{"compound": "HfCp2Cl2 adsorbed on Mo(110), with half a layer of O in threefold hollows (2×1)", "system": "molecularly adsorbed at 0.89 per nm²", "method": "r2SCAN+rVV10", "shortest bond from adsorbate Cl to surface Mo [Å]": 2.62, "shortest bond from adsorbate Hf to surface O [Å]": 2.15, "largest change in Hf-Cl bond length on adsorption [Å]": 0.387, "largest change in Hf-C bond length on adsorption [Å]": 0.063}